Computed values

formula, space group, system, method, remark, result, measured
Fe3Co3PdNi5, Pmm2, at 8 GPa, r2SCAN meta-GGA, -, density of electronic states g(E) within roughly 0.4 eV on either side of the Fermi level 0.584 states/eV per atom; spin polarization near the Fermi level -54.96 %; largest local magnetic moment (spin contribution) 3.065 Bohr magnetons, -
monoclinic Sc4PAsBi2, "P2/m, #10", P2/m order with 46% unlike pairs, MS0, -, density of electronic states g(E) within roughly 0.4 eV on either side of the Fermi level 0.255 states/eV per atom, -
La6Sn3O2, I4/mmm, +2.4% biaxial strain in the (001) plane, BEEF-vdW, -, "density of electronic states g(E) within roughly 0.4 eV on either side of the Fermi level 0.659 states/eV per atom; elastic strain energy 10.93 meV/atom; average in-plane normal stress (+ tensile, − compressive) 2.368 GPa", -
trigonal ZrNb2ReS8, "P3m1, #156", +2.25% shear strain between [1-100] and [11-20], vdW-DF2, -, density of electronic states g(E) within roughly 0.4 eV on either side of the Fermi level 0.598 states/eV per atom, -
In7NAs3Bi3, R3m, -, vdW-DF3-opt1, -, density of electronic states g(E) within roughly 0.4 eV on either side of the Fermi level 0.188 states/eV per atom, -
tetragonal Pd2AgCu3, "I4/mmm, #139", I4/mmm order with 56% unlike pairs, HSE06 hybrid DFT, -, density of electronic states g(E) within roughly 0.4 eV on either side of the Fermi level 0.177 states/eV per atom, -
cubic SrPtPb, "P213, #198", -1.5% biaxial strain in the (001) plane, DFT (PBEsol), -, "density of electronic states g(E) within roughly 0.4 eV on either side of the Fermi level 0.528 states/eV per atom; elastic strain energy 2.935 meV/atom; average in-plane normal stress (+ tensile, − compressive) -1.035 GPa", -
orthorhombic TiOsPb, "Cmcm, #63", -, DFT (PBEsol), -, density of electronic states g(E) within roughly 0.4 eV on either side of the Fermi level 0.678 states/eV per atom, -
IrMn, P4/mmm, -, DFT-LDA, -, density of electronic states g(E) within roughly 0.4 eV on either side of the Fermi level 0.998 states/eV per atom; largest local magnetic moment (spin contribution) 1.530 Bohr magnetons; MAE (positive for easy axis) 0.291 meV/atom; magnetocrystalline anisotropy constant K (K > 0 for an easy axis) 3.805 MJ/m³; orbital moment m_orb of the most strongly magnetic element 0.039 Bohr magnetons, -
orthorhombic MnFePtCo, "Imm2, #44", -1.2% uniaxial strain along [100], HSE12s, doubtful: it relaxed to a cell whose proportions differ from the given one's by over 8%, density of electronic states g(E) within roughly 0.4 eV on either side of the Fermi level 0.322 states/eV per atom; largest local magnetic moment (spin contribution) 4.460 Bohr magnetons; elastic strain energy 3.112 meV/atom; uniaxial stress σ (positive in tension) -2.525 GPa, -
Ti4Se6TeS, P1, -, r2SCAN+D3(BJ)-ATM, -, density of electronic states g(E) within roughly 0.4 eV on either side of the Fermi level 0.293 states/eV per atom, -
HfZr2Pt4Ge4, Immm, on the lattice of HfZr2Ni4Ge4, HISS, -, density of electronic states g(E) within roughly 0.4 eV on either side of the Fermi level 0.162 states/eV per atom, -
Cr3NbHf2N6, P3m1, -, HSE06 hybrid DFT, -, density of electronic states g(E) within roughly 0.4 eV on either side of the Fermi level 0.173 states/eV per atom; spin polarization near the Fermi level -32.14 %; largest local magnetic moment (spin contribution) 2.688 Bohr magnetons, -
Ag2CrSe2F, Pmmn, spins ferromagnetic, WC, -, density of electronic states g(E) within roughly 0.4 eV on either side of the Fermi level 0.175 states/eV per atom; spin polarization near the Fermi level 75.52 %; largest local magnetic moment (spin contribution) 3.240 Bohr magnetons, -
tetragonal Hf8GaN4, "I4/m, #87", on the lattice of Ti8GaN4, r2SCAN meta-GGA, "doubtful: the average over energy may be far from the value at the Fermi level itself, and can even change the other way", density of electronic states g(E) within roughly 0.4 eV on either side of the Fermi level 0.444 states/eV per atom, -
rhombohedral Sr3Cr2S8, "R-3m, #166", -, DFT (PBEsol), -, density of electronic states g(E) within roughly 0.4 eV on either side of the Fermi level 0.337 states/eV per atom; spin polarization near the Fermi level 84.76 %; largest local magnetic moment (spin contribution) 1.019 Bohr magnetons, -
Ta2MnPd9, I4/mmm, -, DFT (PBEsol), not the ground state, density of electronic states g(E) within roughly 0.4 eV on either side of the Fermi level 0.521 states/eV per atom; spin polarization near the Fermi level 5.16 %; largest local magnetic moment (spin contribution) 4.190 Bohr magnetons, -
Y6GeTe3Se2, C2/m, -, HISS, -, density of electronic states g(E) within roughly 0.4 eV on either side of the Fermi level 0.331 states/eV per atom, -
orthorhombic HfZr2Pt2NiAl3, "Amm2, #38", -, r2SCAN meta-GGA, -, density of electronic states g(E) within roughly 0.4 eV on either side of the Fermi level 0.368 states/eV per atom, -
tetragonal Zr4NiGa, "P4/mcc, #124", at 6 GPa, DFT-LDA, -, density of electronic states g(E) within roughly 0.4 eV on either side of the Fermi level 1.207 states/eV per atom, -
orthorhombic Mn13Fe3, "Amm2, #38", +2.4% biaxial strain in the (100) plane, HSE12, -, density of electronic states g(E) within roughly 0.4 eV on either side of the Fermi level 0.316 states/eV per atom; spin polarization near the Fermi level -42.15 %; largest local magnetic moment (spin contribution) 3.706 Bohr magnetons, -
orthorhombic BaCoBi2, "Cmcm, #63", spins ferromagnetic, r2SCAN meta-GGA, -, density of electronic states g(E) within roughly 0.4 eV on either side of the Fermi level 0.490 states/eV per atom; spin polarization near the Fermi level -15.07 %; largest local magnetic moment (spin contribution) 1.544 Bohr magnetons, -
Cr3Rh13, Amm2, at 8 GPa, mBEEF, -, density of electronic states g(E) within roughly 0.4 eV on either side of the Fermi level 0.984 states/eV per atom; spin polarization near the Fermi level 11.86 %, -
tetragonal Zr4Ti4Ag3Au, "I4mm, #107", -, AM05, -, density of electronic states g(E) within roughly 0.4 eV on either side of the Fermi level 0.908 states/eV per atom, -
monoclinic Fe3Pd8, "C2/m, #12", -, AM05, -, density of electronic states g(E) within roughly 0.4 eV on either side of the Fermi level 0.851 states/eV per atom; spin polarization near the Fermi level -40.47 %; largest local magnetic moment (spin contribution) 3.218 Bohr magnetons, -
Mn2Ru5RhGa4, Cm, "+3% biaxial strain in the (010) plane, other dimensions held", DFT (PBEsol), not the ground state, "density of electronic states g(E) within roughly 0.4 eV on either side of the Fermi level 0.669 states/eV per atom; spin polarization near the Fermi level 26.32 %; largest local magnetic moment (spin contribution) 2.935 Bohr magnetons; elastic strain energy 35.62 meV/atom; average in-plane normal stress (+ tensile, − compressive) 13.36 GPa", -
tetragonal BaTa4O6, "P4/mmm, #123", -, DFT (PBEsol), -, density of electronic states g(E) within roughly 0.4 eV on either side of the Fermi level 0.208 states/eV per atom; VRH shear modulus G 132.3 GPa; Young's modulus (Voigt–Reuss–Hill average) 331.0 GPa; elastic stiffness constant C11 505.1 GPa; elastic stiffness constant C12 105.2 GPa; elastic stiffness constant C13 114.1 GPa, -
tetragonal chromium(III) nitride, "I4/mmm, #139", -2% uniaxial strain along [100], TASK, -, density of electronic states g(E) within roughly 0.4 eV on either side of the Fermi level 0.279 states/eV per atom; largest local magnetic moment (spin contribution) 2.766 Bohr magnetons, "unstrained CrN (NaCl type): ordered moment 2.4 μB (for Cr, low temperature, neutron diffraction)"
orthorhombic PtRhNiAl3, "Cmmm, #65", -, HSE06 hybrid DFT, -, density of electronic states g(E) within roughly 0.4 eV on either side of the Fermi level 0.283 states/eV per atom, -
trigonal Ni5Cu3In4, "P3m1, #156", at 16 GPa, TM, -, density of electronic states g(E) within roughly 0.4 eV on either side of the Fermi level 0.500 states/eV per atom, -
orthorhombic Y2Co4SiGe, "Amm2, #38", spins ferromagnetic, r2SCAN meta-GGA, -, density of electronic states g(E) within roughly 0.4 eV on either side of the Fermi level 0.561 states/eV per atom; spin polarization near the Fermi level -18.11 %; largest local magnetic moment (spin contribution) 1.349 Bohr magnetons, -
Y3GeS2, C2/c, -, vdW-DF3-opt2, -, density of electronic states g(E) within roughly 0.4 eV on either side of the Fermi level 0.284 states/eV per atom, -